DFT results

* complex of two neighboring C_Se defects, one in each Se plane, in free-standing single-layer 2H-WSe<sub>2</sub>: rev-vdW-DF2 (remark: not checked against measurements) formation energy when neutral (from graphite and solid Se) 5.72 eV